Calculated properties

DFT-r2SCAN predicts that a (211)-oriented surface of Ti₄Re₃Pd (space group P4/mmm, tetragonal) has a surface energy per unit area of 3.00 J m-2.
r2SCAN+rVV10 gives a (010)-oriented surface of Zr₃InN (space group Cmcm, orthorhombic) a work function of 4.02 eV.
DFT-r2SCAN predicts that ScTi₅N₄ (space group P1̄, triclinic) has a magnetic moment per atom of 0.00 μB/atom.
DFT-r2SCAN predicts that Cu₃Zn₂Al₃ (space group R3̄m, rhombohedral) has a magnetic moment per atom of 0.00 μB/atom.
DFT-r2SCAN gives Bi2Ti2O7 (space group P212121) a ΔHf of -2.41 eV per atom.
DFT-r2SCAN gives SmMnSi₂ (space group Cmcm, orthorhombic) a G of 70 GPa and a Young's modulus of elasticity of 167 GPa.
r2SCAN+rVV10 gives TlNbSe₂ (space group P6̄m2, hexagonal) a volume of 24.6 Å3/atom.
DFT-r2SCAN gives MgTi₆N₈ (space group Fm3̄m, cubic) a ΔHf of -1.64 eV per atom.
DFT-r2SCAN predicts that a (100)-oriented surface of LiCaCd(BF₄)F₄ (space group I4̄m2, tetragonal) has a surface energy per unit area of 0.39 J m-2.
r2SCAN+rVV10 predicts that Cs₂UO₄ (space group Pnma, orthorhombic) has a magnetic moment per atom of 0.00 μB/atom.
r2SCAN+rVV10 predicts that Pd3Pb3Bi4 (space group Fmmm) has a G of 15 GPa and a Young's modulus of elasticity of 41 GPa.
PBE0 predicts that SrAl₂O₄ (space group P2₁/m, monoclinic) has a magnetic moment per atom of 0.00 μB/atom.
DFT-r2SCAN gives a (0001)-oriented surface of Ba₂NiPt₂ (space group P3̄m1, trigonal) a work function of 2.65 eV.
DFT-r2SCAN predicts that NaLi4Mg4Zn5BeAl5Te20 (space group I-4) has a theoretical density of 4.33 g cm⁻³, a formation energy with respect to competing phases of 24 meV/atom and a cohesion energy of 3.00 eV per atom.
DFT-r2SCAN gives VNi₁₂AuZn₂ (space group I4/mmm, tetragonal) a ΔHf of -0.09 eV per atom.
DFT-r2SCAN predicts that UNbC2 (space group R-3m) has a weighted surface energy γ̄ (Wulff shape) of 1.64 J m-2, a largest {hkl} Wulff area fraction of 100 %, a flatness of the equilibrium crystal shape of 1, an elongation ratio of the Wulff shape of 1.06, a sphericity of the Wulff shape of 0.81 and a formation energy at a particle size of 5 nm of -0.349 eV per atom.
DFT-r2SCAN gives Sc₂CoRhGe₂ (space group P2₁/m, monoclinic) a ΔHf of -0.86 eV per atom.
DFT-r2SCAN predicts that Zr₃Ir₃SiB₂ (space group P6̄2m, hexagonal) has a magnetic moment per atom of 0.00 μB/atom.
DFT-r2SCAN predicts that Ba₆SbO₄(AsO₄)₃ (space group R3m, rhombohedral) has a volume of 16.2 Å3/atom.
r2SCAN+rVV10 predicts that LaInBi (space group P4/nmm, tetragonal) has a formation energy with respect to competing phases of 43 meV/atom and a density of states at the Fermi level of 0.36 per eV per atom.
an estimate of Ce³⁺'s light (r2SCAN+U ΔSCF and a learned potential's force constants) predicts that Gd₂B₄O₉ (space group P1̄, triclinic) has an estimated ΔE_Stokes(Ce³⁺) of 0.39 eV and a predicted full width at half maximum of each of the two Ce³⁺ emission sub-bands at 300 K of 256 meV.
DFT-r2SCAN predicts that WNi₆Ge (space group P4/mmm, tetragonal) has a B0 of 231 GPa.
r2SCAN+rVV10 gives ordered BaSr₁.₅Ca₀.₅MgSi₂O₈ (space group P3m1, trigonal) a volume of 12.8 Å3/atom.
r2SCAN+rVV10 gives RbZr₂Au₃Ga₃ (space group P6̄m2, hexagonal) a ΔHf of -0.54 eV per atom.
DFT-r2SCAN gives a (112)-oriented surface of ordered Co₃Ge₀.₅Si₀.₅ (space group P4/mmm, tetragonal) an adsorption energy of intact H₂O (r²SCAN) of -0.42 eV.
DFT-HSE06 gives Cs₂RbMg₂Cl₇ (space group I4/mmm, tetragonal) a theoretical energy band gap of 6.11 eV.
r2SCAN+U gives a (001)-oriented surface of Ti₃W₂O₁₂ (space group C2/m, monoclinic) (on: anion) a ΔE_H* (anion site) of -0.46 eV.
r2SCAN+U gives NaNi₂Al₂Ge₂SbO₁₂ (space group R3, rhombohedral) a B0 of 212 GPa.
DFT-r2SCAN gives Zr₄Pb₃C₃ (space group R3̄m, rhombohedral) a theoretical density of 8.89 g cm⁻³, a cohesion energy of 6.09 eV per atom and a density of states at the Fermi level of 0.282 per eV per atom.
r2SCAN+rVV10 gives NaLiBi2Te2Se2 (space group R-3m) a ΔHf of -0.72 eV per atom.
DFT-r2SCAN gives Sc₂Hf₃MoN₆ (space group C2/m, monoclinic) a volume of 11.2 Å3/atom.
DFT-r2SCAN gives the (31-2) surface of Ta2Nb3C4 (space group C2/m) a work function of 3.68 eV.